According to SevenNet-l3i5 (machine-learned potential), the (100) surface of BeO (space group P42/mnm) (11.5 Å film) has a surface energy of 0.77 J/m².

At the PBE level, the (110) surface of ScInN2 (space group P4/mmm) (11.4 Å film) (remark: doubtful: it includes the strain energy of another functional's geometry) shows a surface energy of 0.80 J/m².

According to PBE+D3(BJ), a Ge2 Pb1 Sn1(11-20) slab (space group R3m) (8.9 Å film) (remark: doubtful: it includes the strain energy of another functional's geometry) has a surface energy of 0.69 J/m².

According to r²SCAN, a Ti1 W6(110) slab (space group C2/m) (13.0 Å film) (remark: doubtful: it includes the strain energy of another functional's geometry) has a surface energy of 3.72 J/m².